DFT results

Ti4W6O25 (I-4, no. 82)
functional: r²SCAN+U
volume: 13 Å³/atom

CsLi2TlSiO4 (Ima2, no. 46)
functional: r²SCAN+rVV10
volume: 14 Å³/atom

Zn4PoSe3 (I-42m, no. 121)
functional: r²SCAN
volume: 25 Å³/atom

La4IrCd6Sn6 (Im-3m, no. 229)
functional: r²SCAN
volume: 25 Å³/atom